Calculated properties

crystal	space group	case	theory	result
hexagonal Pt2 Sn1 U1	P63/mmc	-	DFT-LDA	average volume per atom 20.6 Å3/atom
monoclinic C4H9NO4Se	Pc	at p = 3 GPa	HSE06+D3(BJ)	me* 1.80 m0